DFT results

orthorhombic Cu2TlCsF4 (I222, orthorhombic) | DFT (PBEsol) | formation energy -1.6 eV/atom
ScAlN2 (R-3m) | PET-MAD-S 1.6 (machine-learned potential) | lowest optical phonon at the zone centre (negative if imaginary) 243.2 cm⁻¹
C10H14O4Pt (P-1), +1% biaxial strain in the (001) plane, other dimensions held | hybrid DFT (HSE06) | computed smallest direct gap 3.671 eV
orthorhombic sodium hydrogen sulfide (NaHS) (Aem2, orthorhombic), in the AgHS lattice | HLE17 | mean electron effective mass 0.47 m_e
hexagonal copper monosulfide (CuS) (P6_3/mmc, hexagonal) | PET-MAD-S 1.6 (machine-learned potential) | energy relative to the C2/m structure 57.60 meV/atom
tetragonal PdIr3Ce2Si4 (P-4m2, tetragonal), at 5 GPa | DFT (PBEsol) | volume 16 Å³/atom
orthorhombic AlTi5ZrAs2 (Amm2, orthorhombic) | r2SCAN-L | density of states within about 0.2 eV of the Fermi level 0.439 states/eV per atom
tetragonal Co3FeSc4 (P4/mmm, tetragonal) | DFT (PBEsol) (remark: doubtful) | density of states within about 0.2 eV of the Fermi level 0.663 states/eV per atom
tetragonal NiPd2Fe4Mn (P4/mmm, tetragonal), [100] axis strained uniaxially by +1.2% | MGGAC | net magnetic moment 2.2 μB/atom
Ca2SnSe4 (Cmmm) | SevenNet-l3i5 (machine-learned potential) (remark: without LO-TO splitting) | highest zone-center phonon frequency 207 cm-1
hexagonal Ba9Te2SeC9 (P-62m, hexagonal) | DD-PBE0 | computed band gap 1.6 eV
monoclinic CaSrPb2Se4 (P2/m, monoclinic) | DFT-LDA | computed smallest direct gap 1.232 eV
Fe3CoPdCu (P3m1) | DFT (PBEsol) | bulk modulus 198 GPa
CaV2O4 (Cmcm) | hybrid DFT (HSE06) (remark: not the ground state; doubtful) | computed smallest direct gap 0.402 eV; vs experiment: CaV2O4 (Pnma): optical gap 0.07 eV (onset of optical conductivity, optical conductivity from reflectivity)
Pd3Se2 (R32) | SevenNet-l3i5 (machine-learned potential) | lowest optical phonon at the zone centre (negative if imaginary) 80.65 cm⁻¹
orthorhombic Ag5Pt3 (Cmmm, orthorhombic) | HISS | density of states within about 0.2 eV of the Fermi level 0.323 states/eV per atom